{"compound": "RbZn2BO3Br2", "space_group": "R32", "system": "Ga_{Zn} defect, 1 in 8", "method": "PET-OMat-S+D3(BJ) (machine-learned potential)", "substitution energy [eV]": 0.3}
{"compound": "Cd3SbBr3", "space_group": "Pm", "system": "Hg_{Cd} defect (site 1 of 3), 1 in 12", "method": "WC", "remark": "doubtful: it includes the strain energy of another functional's geometry", "substitution energy [eV]": 0.3}
{"compound": "IrB3", "space_group": "P63/mmc", "system": "C substituting for B (6-fold site), 1 in 54", "method": "r2SCAN+D3(BJ)", "substitution energy [eV]": 2.5}
{"compound": "ordered In0.875Ga0.125As0.75Sb0.25", "space_group": "Pm", "system": "Hg_{In} defect (site 6 of 7), 1 in 14", "method": "DFT (r2SCAN)", "substitution energy [eV]": 1.3}
{"compound": "cotunnite hafnium dioxide", "system": "Pd_{Hf} defect, 1 in 8", "method": "optB86b-vdW", "remark": "doubtful: it includes the strain energy of another functional's geometry", "substitution energy [eV]": 10.7}
{"compound": "RaHN", "space_group": "I4mm", "system": "C_{N} defect, 1 in 8", "method": "DFT (r2SCAN)", "substitution energy [eV]": 3.3}
{"compound": "h-tungstic oxide", "space_group": "P63/mcm", "system": "P_{O} defect (next to 1 W), 1 in 18", "method": "DFT-PBEsol", "remark": "doubtful: the cell isn't fully relaxed", "substitution energy [eV]": 5.8}
{"compound": "Ca2TeF2", "space_group": "I4/mmm", "system": "Ag_{Ca} defect, 1 in 10", "method": "hybrid DFT (HSE06)", "remark": "doubtful: it includes the strain energy of another functional's geometry", "substitution energy [eV]": 4.5}
{"compound": "ordered Sn0.6Ge0.4", "space_group": "Cm", "system": "Sb_{Sn} defect (site 6 of 6), 1 in 18", "method": "DFT-PBEsol", "substitution energy [eV]": 0.1}
{"compound": "ordered HgS0.2Se0.2Te0.6", "space_group": "Cm", "system": "As_{Te} defect (site 3 of 3), 1 in 9", "method": "DFT-PBEsol", "substitution energy [eV]": 0.8}
{"compound": "TiNb2Sb", "space_group": "P42/mmc", "system": "Pb_{Sb} defect, 1 in 8", "method": "DFT (r2SCAN)", "substitution energy [eV]": 1.4}
{"compound": "ScFeCo2Sb2", "space_group": "Pmn21", "system": "Cu substituting for Co (next to 1 Fe, 4 Sb and 3 Sc), 1 in 8", "method": "DFT-PBEsol", "substitution energy [eV]": 0.4}
{"compound": "V7Pt", "space_group": "I4/mmm", "system": "Nb_{V} defect (next to 4 Pt and 10 V), 1 in 28", "method": "BEEF-vdW", "remark": "doubtful: it includes the strain energy of another functional's geometry", "substitution energy [eV]": 0.1}
{"compound": "GeSi15", "space_group": "R3", "system": "Al substituting for Si (site 5 of 7), 1 in 30", "method": "hybrid DFT (HSE06)", "remark": "doubtful: it includes the strain energy of another functional's geometry", "substitution energy [eV]": 0.5}
{"compound": "cubic double perovskite strontium aluminum tantalate", "system": "Na_{Sr} defect, 1 in 8", "method": "r2SCAN+rVV10", "substitution energy [eV]": 5.0}
{"compound": "chalcopyrite CuAlS2", "space_group": "I-42d", "system": "Pd substituting for Al, 1 in 8", "method": "DFT-PBEsol", "remark": "doubtful", "substitution energy [eV]": 3.0}
{"compound": "Co2HfSi2", "space_group": "I4/mmm", "system": "Na_{Hf} defect, 1 in 5", "method": "hybrid DFT (HSE06)", "remark": "doubtful: it includes the strain energy of another functional's geometry", "substitution energy [eV]": 3.0}
{"compound": "TaCo2P2", "space_group": "P-3m1", "system": "As_{P} defect, 1 in 12", "method": "hybrid DFT (HSE06)", "substitution energy [eV]": 1.3}
{"compound": "MgGa", "space_group": "Cmcm", "system": "Pb_{Mg} defect, 1 in 12", "method": "DFT (r2SCAN)", "substitution energy [eV]": 1.0}
{"compound": "TaP", "space_group": "I41md", "system": "B substituting for P, 1 in 18", "method": "DFT-PBEsol", "remark": "doubtful", "substitution energy [eV]": 2.2}
{"compound": "ordered Sc4.5In1.5N", "space_group": "P-3m1", "system": "Bi_{In} defect (site 2 of 2), 1 in 6", "method": "DFT (r2SCAN)", "substitution energy [eV]": 0.3}
{"compound": "Ru4Rh5", "space_group": "I4/mmm", "system": "Pd_{Rh} defect (next to 8 Rh and 4 Ru), 1 in 15", "method": "SOGGA", "remark": "doubtful: it includes the strain energy of another functional's geometry", "substitution energy [eV]": 0.2}
{"compound": "η2-AlCu", "space_group": "C2/m", "system": "Ge_{Cu} defect (site 3 of 3), 1 in 15", "method": "PET-MAD-S 1.6 (machine-learned potential)", "substitution energy [eV]": 1.6}
{"compound": "Zr3TiWSi3", "space_group": "P-6c2", "system": "Sc_{Zr} defect, 1 in 12", "method": "hybrid DFT (HSE06)", "substitution energy [eV]": 0.0}